First-principles data

| compound | case | theory | remark | result |
|---|---|---|---|---|
| GaP (space group F-43m) doped with Sn to 1.5×10²¹ cm⁻³ (6.25% substitution of Ga) | periodic dopants in the neutral charge state, lattice vectors of the r2SCAN-relaxed undoped host, spin-orbit effects omitted | TASK on r2SCAN geometries | not checked against measurements | fraction of spectral weight remaining in the unfolded band at the Fermi surface (FS) 72 %; site-projected band weight on Sn (Fermi surface) 16 %; replaced-atom character of the undoped band at the Fermi surface 3.7 % |
| glassy In$_2$O$_3$ | In atom (bonded to 6 O; 2.76 Å from the defect) at interstitial H (charge -1; as H on metal; nearest metals In at 1.7 Å, In at 2.2 Å, In at 2.6 Å, In at 2.8 Å and In at 2.9 Å) | r2SCAN | such values missed their lab check, which had only other elements; a learned potential made the glass; usually not the lowest form at this charge | ¹¹⁵In C_Q 143 MHz; quadrupolar asymmetry parameter η$_Q$ 0.72 |